First-principles data

Task: estimate the r2SCAN meta-GGA result for NaLa3SiS7 (P6_3, hexagonal).
Answer: n-type DOS effective mass 2.0 m_0, NC (300 K) 7.2e+19 cm^-3, CB1–CB2 separation 0.40 eV, hole effective mass 1.5 m_0, valence band DOS mass 1.7 m_0 and effective valence band density of states (300 K) 5.4e+19 cm^-3

Q: What does r2SCAN meta-GGA give for PON (phosphorus oxynitride) (P3_2, trigonal)?
A: The n-type DOS effective mass is 5.9 m_0, the NC (300 K) is 3.6e+20 cm^-3, the CB1–CB2 separation is 0.08 eV, the hole effective mass is 3.2 m_0, the valence band DOS mass is 8.0 m_0 and the effective valence band density of states (300 K) is 5.6e+20 cm^-3.

Task: estimate the r2SCAN meta-GGA result for Rb2TlGaF6 (rubidium thallium gallium fluoride) (Fm-3m, cubic).
Answer: n-type DOS effective mass 2.1 m_0, NC (300 K) 7.7e+19 cm^-3, CB1–CB2 separation 1.29 eV, hole effective mass 1.5 m_0, valence band DOS mass 4.5 m_0 and effective valence band density of states (300 K) 2.4e+20 cm^-3

Q: What does r2SCAN meta-GGA give for Li2PaO3 (lithium protactinium oxide) (Cmmm, orthorhombic)?
A: The n-type DOS effective mass is 0.63 m_0, the NC (300 K) is 1.3e+19 cm^-3, the energy offset of the next same-spin conduction band is 0.54 eV, the hole effective mass is 31 m_0, the valence band DOS mass is 28 m_0 and the effective valence band density of states (300 K) is 3.7e+21 cm^-3.

Task: estimate the r2SCAN+U result for NaCeO2 (sodium cerium oxide) (I4_1/amd, tetragonal).
Answer: n-type DOS effective mass 0.47 m_0, NC (300 K) 8.2e+18 cm^-3, energy offset of the next same-spin conduction band 0.55 eV, valence band DOS mass 49 m_0, effective valence band density of states (300 K) 8.6e+21 cm^-3 and energy offset ΔE to the next same-spin valence band 2.95 eV

Task: estimate the r2SCAN meta-GGA result for Yb2Cu(SO4)2(TeO3)2 (P-1, triclinic).
Answer: n-type DOS effective mass 13 m_0, NC (300 K) 1.2e+21 cm^-3, energy offset of the next same-spin conduction band 0.00 eV, separation between the spin-up and spin-down conduction band minima 3.62 eV, hole effective mass 37 m_0 and valence band DOS mass 15 m_0

Task: estimate the r2SCAN meta-GGA result for CaCeN2 (calcium cerium nitride) (R-3m, rhombohedral).
Answer: n-type DOS effective mass 11 m_0, NC (300 K) 9.3e+20 cm^-3, CB1–CB2 separation 0.28 eV, hole effective mass 1.6 m_0, valence band DOS mass 4.4 m_0 and effective valence band density of states (300 K) 2.3e+20 cm^-3

Task: estimate the r2SCAN meta-GGA result for Ba2PuO3 (barium plutonium oxide) (Cmc2_1, orthorhombic).
Answer: n-type DOS effective mass 4.5 m_0, NC (300 K) 2.4e+20 cm^-3, energy offset of the next same-spin conduction band 0.16 eV, hole effective mass 37 m_0, valence band DOS mass 18 m_0 and effective valence band density of states (300 K) 1.9e+21 cm^-3

Q: What does r2SCAN+U give for Ca2V(PO4)(P2O7) (P21/c)?
A: The n-type DOS effective mass is 10 m_0, the NC (300 K) is 8.1e+20 cm^-3, the energy offset of the next same-spin conduction band is 0.00 eV, the separation between the spin-up and spin-down conduction band minima is 1.27 eV, the hole effective mass is 43 m_0 and the valence band DOS mass is 12 m_0.

Task: estimate the r2SCAN meta-GGA result for Na3TmSi2O7 (P63).
Answer: n-type DOS effective mass 0.52 m_0, NC (300 K) 9.3e+18 cm^-3, CB1–CB2 separation 0.64 eV, hole effective mass 21 m_0, valence band DOS mass 20 m_0 and effective valence band density of states (300 K) 2.3e+21 cm^-3

Task: estimate the r2SCAN meta-GGA result for Ca3BCNCl2 (Pnma, orthorhombic).
Answer: n-type DOS effective mass 0.74 m_0, NC (300 K) 1.6e+19 cm^-3, CB1–CB2 separation 0.30 eV, hole effective mass 2.3 m_0, valence band DOS mass 2.8 m_0 and effective valence band density of states (300 K) 1.2e+20 cm^-3

Task: estimate the r2SCAN+rVV10 result for Bi2Te2S (P21/m).
Answer: n-type DOS effective mass 0.94 m_0, NC (300 K) 2.3e+19 cm^-3, CB1–CB2 separation 0.00 eV, hole effective mass 0.88 m_0, valence band DOS mass 1.6 m_0 and effective valence band density of states (300 K) 5.3e+19 cm^-3